{"formula": "TlBaPtTaO₆", "sg": "F4̄3m, No. 216", "xc": "r2SCAN meta-GGA", "net magnetization [μB per atom]": 0.0}